Calculated properties

PBEsol run on Mo (Im-3m, #229), ruthenium atoms randomly occupying molybdenum lattice sites, 12.0 for every 100 atomic sites of the perfect crystal finished: typical Ru–Ru NN distance = 2.85 Å, typical nearest-neighbor distance from Ru to Mo = 2.65 Å, typical Mo–Mo NN distance = 2.65 Å